DFT results

## the reaction Br2* → 2 Br* on Al-terminated γ-TiAl(110)
RPBE//rev-vdW-DF2 results
remark: no saddle, as the path falls straight to the products; a reactant or product has no intact minimum
barrier along the proposed path, relative to the gas-phase reactant: -2.39 eV

## bond scission of adsorbed SiBr₄ that gives SiBr₃* and Br* on molybdenum (321)
optB88-vdW//rev-vdW-DF2 results
remark: the same calculation in rev-vdW-DF2 missed its lab check; it probably has a faster way to split; no saddle, as the path falls straight to the products; a reactant or product has no intact minimum
barrier along the proposed path, relative to the gas-phase reactant: -2.61 eV